Calculated properties

r2SCAN+U run on Bi2NiTiO6 [R3] finished: CBM effective mass = 1.20 m0
r2SCAN+rVV10 run on CrO2Cl2 [P21] finished: CBM effective mass = 8.50 m0
r2SCAN+rVV10 run on Li2CdGeBr6 [R3] finished: CBM effective mass = 1.00 m0
r2SCAN+rVV10 run on Cs2FeCrS4 [Fddd] finished: CBM effective mass = 2.70 m0
r2SCAN+rVV10 run on TlTcCl4 [P-1] finished: CBM effective mass = 2.80 m0
r2SCAN+rVV10 run on C10H15N3O2 [P2/c] finished: CBM effective mass = 11.00 m0
DFT-r2SCAN run on Na2AgNpO6 [C2/m] (remark: Its Ag is formally divalent, but has no moment here. Opposed spins weren't tried, and may lie lower and have a far wider gap, so this state and its values may be false) finished: CBM effective mass = 1.50 m0
r2SCAN+rVV10 run on Tl2PuSbTe4 [P2/m] finished: CBM effective mass = 5.10 m0
DFT-r2SCAN run on RbBrF6 [R-3] finished: CBM effective mass = 7.80 m0
r2SCAN+U+rVV10 run on CsBiFeCl6 [C2] finished: CBM effective mass = 25.00 m0
DFT-r2SCAN run on Ca3Al3SbSi2O14 [P321] finished: CBM effective mass = 0.54 m0
r2SCAN+rVV10 run on C19H17ClO2 [P-1] finished: CBM effective mass = 7.20 m0